Relaxed structures from a DFT study of the aqueous cleavage of the W-O bond of WO2(OH)-OWO2OH (a cluster model of WO3) by HCl; 3 further explicit waters, its parts already together

They can include metastable forms and fragments. Learned potentials proposed many of the starting structures.

An intermediate (1 Cl, 9 H, 10 O and 2 W atoms, singlet), relaxed in B3LYP-D4 in a continuum of water:
22
pbc="F F F"
O 2.029 0.922 0.623
W 0.743 0.277 1.62
O 0.524 1.458 2.862
O 1.696 -1.02 2.685
O -0.714 0.728 0.44
W -1.458 1.464 -1.135
O -3.105 0.948 -0.986
O -1.522 3.146 -0.72
O -0.974 -1.077 2.303
Cl -1.536 1.78 -3.531
O -0.852 -0.632 -1.876
O 0.827 -1.579 0.04
O 0.797 1.767 -1.649
H 1.985 -1.857 2.289
H -1.718 -1.192 1.688
H 1.729 -1.759 -0.278
H -0.754 -1.956 2.652
H -0.196 -1.062 -1.272
H -0.533 -0.761 -2.783
H 1.142 1.337 -2.447
H 1.396 1.494 -0.909
H 0.495 -2.428 0.382

An intermediate (1 Cl, 9 H, 10 O and 2 W atoms, singlet), relaxed in B3LYP-D4 in a continuum of water:
22
pbc="F F F"
O 1.271 1.289 1.264
W 0.847 1.404 -0.42
O 2.346 1.344 -1.283
O 0.433 3.273 -0.493
O 0.4 -0.562 -0.631
W -0.311 -2.347 0.599
O -0.961 -2.991 -0.869
O -0.648 -3.565 1.776
O -1.712 -1.068 1.056
Cl 1.971 -3.032 0.208
O -0.175 1.448 -2.502
O 0.724 -1.144 2.262
O -1.385 1.305 -0.016
H 0.352 3.712 -1.355
H -1.945 -1.014 1.998
H 1.522 -1.538 2.649
H 0.564 -0.883 -1.532
H -1.121 1.227 -2.495
H 0.23 0.889 -3.186
H -1.735 2.028 0.529
H -1.631 0.441 0.426
H 0.965 -0.215 2.016

The products' complex (1 Cl, 9 H, 10 O and 2 W atoms, singlet), relaxed in B3LYP-D4 in a continuum of water:
22
pbc="F F F"
O 0.718 1.86 -0.317
W -0.293 1.816 -1.74
O 0.572 2.749 -2.914
O -1.851 2.926 -1.584
O -0.277 0.144 -2.611
W 0.409 -2.521 0.21
O -0.19 -2.302 -1.403
O 0.007 -4.12 0.694
O -0.969 -1.453 1.032
Cl 2.664 -2.932 -0.48
O 0.757 0.929 2.217
O 1.52 -1.408 1.662
O -1.853 0.639 -0.439
H -1.846 3.753 -2.094
H -1.024 -1.364 1.998
H 1.221 -0.444 1.93
H -0.299 -0.724 -2.135
H 0.726 1.357 1.325
H 1.41 1.432 2.728
H -2.371 1.209 0.15
H -1.522 -0.108 0.121
H 2.492 -1.436 1.649

The products' complex (1 Cl, 9 H, 10 O and 2 W atoms, singlet), relaxed in B3LYP-D4 in a continuum of water:
22
pbc="F F F"
O 0.574 2.158 0.538
W -0.36 2.685 -0.84
O 0.572 3.947 -1.577
O -1.872 3.781 -0.405
O -0.313 1.418 -2.237
W 0.313 -2.02 -0.201
O -0.235 -1.235 -1.648
O -0.438 -3.574 -0.244
O -0.83 -1.031 1.003
Cl 2.438 -2.769 -1.028
O 1.189 -2.665 1.834
O 1.694 -0.309 0.414
O -1.948 1.168 -0.004
H -2.568 3.346 0.116
H -1.561 0.348 0.406
H 1.274 0.586 0.501
H -0.357 0.449 -2.027
H 1.485 -3.585 1.932
H 1.879 -2.107 2.231
H -2.613 0.864 -0.642
H -0.853 -1.273 1.944
H 2.529 -0.184 -0.065

The reactants' complex (1 Cl, 9 H, 10 O and 2 W atoms, singlet), relaxed in B3LYP-D4 in a continuum of water:
22
pbc="F F F"
O 2.543 0.163 -0.349
W 1.242 0.044 1.385
O 2.059 1.187 2.356
O 2.38 -1.437 1.76
O 0.225 1.18 0.252
W -0.542 1.356 -1.496
O 0.949 1.051 -2.355
O -0.933 3.008 -1.803
O -0.183 -0.393 2.499
Cl -2.629 -1.595 1.139
O 0.283 -1.646 0.033
O -2.425 1.167 -0.195
O -1.626 0.165 -2.514
H 2.271 -2.26 1.254
H 2.133 0.444 -1.209
H -2.458 1.812 0.531
H -1.029 -0.819 2.167
H 0.423 -1.584 -0.926
H -0.692 -1.74 0.17
H -2.591 0.203 -2.405
H 3.141 -0.583 -0.528
H -2.54 0.275 0.234
